With DFT (r2SCAN), we obtain for NaCa15Y31GeO64 [Cm] a heat of formation of -3.6 eV atom⁻¹.
Calculations on a (112)-oriented surface of MgPt5Si [P4/mmm] with RPBE yield an adsorption energy of atomic hydrogen at the GGA-RPBE level of -0.49 eV.
With RPBE, we obtain for a (011)-oriented surface of CoRu [Pmma] a γ_surf of 2.2 J m⁻².
With r²SCAN+rVV10, we obtain for Ba2Ir [P-3m1] a D_calc of 6.10 g/cm3, a signed distance to the hull of all other phases (positive above) of 148 meV atom⁻¹, an E_coh per atom of 4.10 eV atom⁻¹ and a N(EF) of 0.74 per eV per atom.
With DFT (r2SCAN), we obtain for Mn2Co3Si8 [P4/mmm] a D_calc of 5.54 g/cm3, a signed distance to the hull of all other phases (positive above) of 74 meV atom⁻¹, an E_coh per atom of 4.77 eV atom⁻¹ and a N(EF) of 0.18 per eV per atom.
With RPBE, we obtain for the (111) surface of LiCu6O8 [Fm-3m] (slab: large) an adsorption energy of atomic fluorine at the GGA-RPBE level of 0.83 eV.
Calculations on Al2AsSCl [Pmm2] with r²SCAN+rVV10 yield a D_calc of 2.52 g/cm3, a signed distance to the hull of all other phases (positive above) of 240 meV atom⁻¹ and an E_coh per atom of 3.90 eV atom⁻¹.
Calculations on Be4PaN4 [I4_1/amd] with DFT (r2SCAN) yield a heat of formation of -1.2 eV atom⁻¹.
Calculations on HfTe8Cl6 [P-1] with r²SCAN+rVV10 yield an atomic volume of 32 A^3/atom.
With G₀W₀@r²SCAN, we obtain for Ba3Ta2O8 [R-3m] a calculated G₀W₀ quasiparticle band gap of 6.74 eV.
Calculations on Li2Cr2O7 (lithium bichromate) [P-1] with r²SCAN+rVV10 yield a G of 24 GPa and an elastic modulus of 61 GPa.
Calculations on Ta4Rh9Pt7 [P4/mmm] with DFT (r2SCAN) yield an atomic volume of 15 A^3/atom.
With r²SCAN+rVV10, we obtain for AlVO4 (aluminium orthovanadate) [Cmcm] a heat of formation of -2.9 eV atom⁻¹.
With DFT (r2SCAN), we obtain for AuHf2(PO4)3 [C2] a D_calc of 5.36 g/cm3, a signed distance to the hull of all other phases (positive above) of 39 meV atom⁻¹ and an E_coh per atom of 6.05 eV atom⁻¹.
With r²SCAN+rVV10, we obtain for Ta28HgTe4Se4 [I4/mmm] a G of 44 GPa and an elastic modulus of 112 GPa.
With DFT (r2SCAN), we obtain for Rh2NbSn [I4/mmm] a G of 66 GPa and an elastic modulus of 180 GPa.
With DFT (r2SCAN), we obtain for V2In2N [R-3m] a heat of formation of -0.6 eV atom⁻¹.
Calculations on the (111) surface of FeCo7 [Fm-3m] (slab: large) with DFT (r2SCAN) yield a ΔE_O* (r2SCAN) of -0.57 eV.
Calculations on CaScGaO4 [Pnma] with DFT (r2SCAN) yield a G of 97 GPa and an elastic modulus of 246 GPa.
With DFT (r2SCAN), we obtain for gamma′-divanadium pentoxide [Pnma] a calculated energy band gap of 2.0 eV. Experiment gives V2O5 (phase not stated) an optical gap of 2.2 eV (undoped).
Calculations on a (100)-oriented surface of Fe5Co9NiSi5 [P2_1] with DFT (r2SCAN) (remark: on (100), O next to Co and Fe, H to Co, Fe and Ni) yield a r²SCAN co-adsorption energy of adjacent H2O fragments of -0.72 eV.
With DFT (r2SCAN), we obtain for InB4O6 [R-3] a heat of formation of -2.2 eV atom⁻¹.
With DFT (r2SCAN), we obtain for B7AsP6 [R3m] a compression modulus of 165 GPa.
Calculations on Mg7Co2O9 [I4/mmm] with r²SCAN+U yield a maximum atomic magnetic moment μ_max of 2.57 Bohr magnetons, a saturation magnetic polarisation Js of 0.00 T and an energy of the lowest non-ferromagnetic order relative to the ferromagnetic state of -74 meV per magnetic atom.
With r²SCAN+DMFT at 600 K with a fixed double counting, we obtain for FePd (iron palladium) [P2/m] (double counting: fixed, kelvin: 600) a magnetic-ion contribution to the states at the poorer edge of the DMFT gap (0 if there is no gap or a wide band sets it) of 0.00 %.
Calculations on CdBeS2 [P4_12_12] with hybrid DFT (HSE06) yield a calculated smallest direct gap of 3.57 eV.
With DFT (r2SCAN), we obtain for ordered Mg0.25Zn0.75O [Pmn2_1] (remark: no self-trapped carrier was found) a self-trapping energy for holes of 0.00 eV.
With r²SCAN+rVV10, we obtain for a (310)-oriented surface of La3GeC [Pm-3m] a vacuum work function of 2.5 eV.
With hybrid DFT (HSE06), we obtain for Ta2O5 (ditantalum pentoxide) [Fm-3m] a calculated energy band gap of 4.6 eV. In the lab, Ta2O5 (phase not stated) shows a band gap of 4.0 eV.
Calculations on MgPt3Al4 [R-3m] with DFT (r2SCAN) yield a D_calc of 8.84 g/cm3, a signed distance to the hull of all other phases (positive above) of 61 meV atom⁻¹, an E_coh per atom of 5.10 eV atom⁻¹ and a N(EF) of 0.32 per eV per atom.
With DFT (r2SCAN), we obtain for SrCa3Ni13 [R3m] a heat of formation of 0.0 eV atom⁻¹.
With hybrid DFT (HSE06), we obtain for La2Se3 (dilanthanum triselenide) [I-42d] a calculated energy band gap of 2.3 eV. Measurements on La2Se3 (I-43d) find a band gap of 2.3 eV.